Crystal  Case  Functional  Remark  log10 of the upper limit to the high-pressure-limit rate constant (s⁻¹) at 200 °C  log10 of the upper limit to the high-pressure-limit rate constant (s⁻¹) at 300 °C  log10 of the upper limit to the high-pressure-limit rate constant (s⁻¹) at 400 °C
gas-phase reaction MoO2(acac)2 → MoO(acac)2 + O  acac: acetylacetonato  a collision-limit estimate on ωB97M-V//PBE0-D3(BJ)  not checked against measurements; unsure, as CCSD(T) disagrees; a ground state's spin is unsure  -36.2  -26.9  -20.4
the gas-phase reaction Y(iBu)Cl2 → YCl2 + iBu  -  a collision-limit estimate on ωB97M(2)//PBE0-D3(BJ)  not checked against measurements  -11.4  -5.9  -2.1
gas-phase reaction GeMe3(NH2) → GeMe3 + NH2  -  a collision-limit estimate on ωB97M(2)//PBE0-D3(BJ)  not checked against measurements  -23.7  -16.4  -11.4
gas-phase reaction GaCl3(NH2Me) → GaCl3 + MeNH2  -  a collision-limit estimate on PBE0-D3(BJ)  not checked against measurements  1.9  4.7  6.7
the gas-phase reaction PtBr4 → PtBr3 + Br  -  a collision-limit estimate on ωB97M-V//PBE0-D3(BJ)  not checked against measurements; the functionals disagree widely; a ground state's spin is unsure  3.6  5.9  7.6
gas-phase reaction Mo(OtBu)5 → Mo(OtBu)4 + OtBu  -  a collision-limit estimate on r²SCAN-D4//PBE0-D3(BJ)  not checked against measurements; a ground state's spin is unsure  -9.8  -4.5  -0.8
gas-phase reaction Sc(allyl)3 → Sc(allyl)2 + allyl  -  a collision-limit estimate on PBE0-D3(BJ)  not checked against measurements  -11.1  -5.8  -2.1
gas-phase reaction GeH(NMe2)3 → Ge(NMe2)3 + H  -  a collision-limit estimate on ωB97M-V//PBE0-D3(BJ)  not checked against measurements  -20.3  -13.8  -9.2
the gas-phase reaction AgCl(NMe3) → AgCl + NMe3  -  a collision-limit estimate on PBE0-D3(BJ)  not checked against measurements  3.8  6.3  8.0
gas-phase reaction NiCl2(NH3) → NiCl2 + NH3  -  a collision-limit estimate on ωB97M-V//PBE0-D3(BJ)  not checked against measurements  3.5  5.7  7.3
the gas-phase reaction SnH3(NHMe) → SnH3 + NHMe  -  a collision-limit estimate on r²SCAN-D4//PBE0-D3(BJ)  not checked against measurements  -9.5  -4.7  -1.4
gas-phase reaction CoCp(C4H6) → Co(C4H6) + Cp  C4H6: butadiene  a collision-limit estimate on r²SCAN-D4//PBE0-D3(BJ)  not checked against measurements; a ground state's spin is unsure  -24.5  -16.5  -10.9
gas-phase reaction Ga(tfac) → Ga + tfac  tfac: trifluoroacetylacetonato  a collision-limit estimate on ωB97M(2)//PBE0-D3(BJ)  not checked against measurements  -30.5  -22.2  -16.4
gas-phase reaction NbCl4(SMe) → NbCl4 + SMe  -  a collision-limit estimate on ωB97M-V//PBE0-D3(BJ)  not checked against measurements  -1.3  2.2  4.6
gas-phase reaction Y(nPr)Cl2 → YCl2 + nPr  -  a collision-limit estimate on CCSD(T)//PBE0-D3(BJ)  not checked against measurements  -11.8  -6.4  -2.5
gas-phase reaction Ni(CO)3(CNMe) → Ni(CO)2(CNMe) + CO  CNMe: methyl isocyanide  a collision-limit estimate on ωB97M(2)//PBE0-D3(BJ)  not checked against measurements  1.3  4.2  6.3
gas-phase reaction Mo(EtCp)(CO)2(NO) → Mo(EtCp)(CO)2 + NO  -  a collision-limit estimate on PBE0-D3(BJ)  not checked against measurements; a ground state's spin is unsure  -18.1  -11.6  -7.1
gas-phase reaction CuCl(OH2) → CuCl + H2O  -  a collision-limit estimate on CCSD(T)//PBE0-D3(BJ)  not checked against measurements  2.6  5.0  6.6
the gas-phase reaction InMe3(NMe3) → InMe3 + NMe3  -  a collision-limit estimate on r²SCAN-D4//PBE0-D3(BJ)  not checked against measurements  9.7  11.2  12.2
gas-phase reaction IrCp(cod) → Ir(cod) + Cp  cod: 1,5-cyclooctadiene  a collision-limit estimate on ωB97M-V//PBE0-D3(BJ)  not checked against measurements  -32.4  -23.2  -16.6
gas-phase reaction CrBr → Cr + Br  -  a collision-limit estimate on r²SCAN-D4//PBE0-D3(BJ)  not checked against measurements  -20.8  -14.7  -10.4
the gas-phase reaction TaCl4I → TaCl4 + I  -  a collision-limit estimate on r²SCAN-D4//PBE0-D3(BJ)  not checked against measurements  -6.6  -2.6  0.3
gas-phase reaction SiH2(PMe3) → SiH2 + PMe3  -  a collision-limit estimate on ωB97M(2)//PBE0-D3(BJ)  not checked against measurements  -0.4  2.7  4.8
gas-phase reaction SbMe2Et → SbMe2 + Et  -  a collision-limit estimate on CCSD(T)//PBE0-D3(BJ)  not checked against measurements  -6.8  -2.3  0.9